First-principles data

DFT-PBEsol gives wurtzite AlN with In on 16.7% of the cation sites ((0001) film at 0% biaxial strain, one quasi-random Al40In8N48 cell) (remark: not checked against measurements) a static dielectric constant perpendicular to c at fixed strain of 8.95 and a static dielectric tensor component ε33 at fixed strain of 10.43.
DFT (LDA) gives wurtzite Al0.67Sc0.33N with Mg on 8.33% of the cation sites and O on 8.33% of the anion sites (stress-free, Al28Sc16Mg4N44O4 SQS supercell, one configuration) a static dielectric constant perpendicular to c at fixed strain of 9.66 and a static dielectric tensor component ε33 at fixed strain of 15.24.
r2SCAN+rVV10 predicts that cation-deficient wurtzite GaN with 6.25% of cation sites vacant to compensate Si on 18.8% of cation sites (stress-free, Ga36Si9N48 SQS supercell, one configuration) (remark: not checked against measurements) has a static dielectric constant perpendicular to c at fixed strain of 9.41 and a static dielectric tensor component ε33 at fixed strain of 10.49.
r2SCAN+rVV10 gives wurtzite AlN alloyed with Y at 25% of cation sites, where Y-containing and Y-free basal cation planes alternate (Al36Y12N48 supercell, cell shape and volume relaxed to zero stress) a static dielectric constant perpendicular to c at fixed strain of 10.19 and a static dielectric tensor component ε33 at fixed strain of 10.49.
DFT-PBEsol gives w-AlN:In with In at 8.33% of cation sites ((0001) film, -1% biaxial strain, one Al44In4N48 SQS) (remark: not checked against measurements) a static dielectric constant perpendicular to c at fixed strain of 8.43 and a static dielectric tensor component ε33 at fixed strain of 9.91.
DFT-r2SCAN predicts that wurtzite AlN with Zn on 16.7% of the cation sites and Ti on 16.7% of the cation sites ((0001) film at -3% biaxial strain, one quasi-random Al32Zn8Ti8N48 cell) (remark: not checked against measurements) has a static dielectric constant perpendicular to c at fixed strain of 9.56 and a static dielectric tensor component ε33 at fixed strain of 11.20.
r2SCAN+rVV10 predicts that w-AlN:Lu with Lu at 16.7% of cation sites (stress-free, Al40Lu8N48 SQS supercell, one configuration) has a static dielectric constant perpendicular to c at fixed strain of 8.59 and a static dielectric tensor component ε33 at fixed strain of 10.68.
DFT (LDA) predicts that wurtzite AlN with 16.7% Zn and 16.7% Hf on the cation sublattice ((0001) film, 0% biaxial strain, one Al32Zn8Hf8N48 SQS) (remark: not checked against measurements) has a static dielectric constant perpendicular to c at fixed strain of 9.87 and a static dielectric tensor component ε33 at fixed strain of 13.60.